First-principles data

Compound; Space group; System; Method; Remark; Lowest optical phonon frequency at Γ (imaginary shown as negative) [1/cm]
IrIn2; C2/m; +4.5% biaxial strain in the (001) plane; GGA-PBEsol; -; 85.91
HfNb2TaC4; Pmmm; -; PET-MAD-S 1.6 (machine-learned potential); -; 95.14
HfTeH2; R-3m; -; r2SCAN+rVV10; -; 37.44
BaSrCuO2Se; I4/mmm; ε_biax = +1.5% in the (001) plane, all other strains zero; GGA-PBEsol; -; 77.42
Cd2GeSiAs4; I-4; at 1.5 GPa; PET-OMAD-S (machine-learned potential); -; 39.16
NbSe2IBr; P-1; -; r2SCAN+D3(BJ); -; 55.54
NiPtAg2O4; P2/m; uniaxially strained by +1.5% along [010]; PET-OMat-S (machine-learned potential); -; 20.39
BaPd2Si; R-3m; -; HSE06 hybrid DFT; -; 54.16
Ga3Al2AsSb4; R3m; -; r2SCAN meta-GGA; -; 35.65
Sr2MnO3; Immm; uniaxially strained by -0.5% along [010]; rigid-ion Morse (force field); doubtful: it relaxed to a cell whose proportions differ from the given one's by over 8%; -69.91
Sn2Ge3S2Te3; Cm; -; PET-MAD-S 1.6 (machine-learned potential); -; 37.59
Al5N2PAs2; Cm; -; PET-OMat-S (machine-learned potential); -; 81.00
BaV2As2O11; R-3m; on the lattice of BaTa2As2O11; MACE-MPA-0 (machine-learned potential); -; -421.0
CdZn4Se2Te3; R3m; uniaxially strained by -1% along [1-100]; HSE06 hybrid DFT; -; 27.11
FeAgO4; I-4; constrained to the RuAgO4 lattice; GGA-PBEsol; -; 74.54
NiNbTe; P3m1; -; rVV10; -; 124.6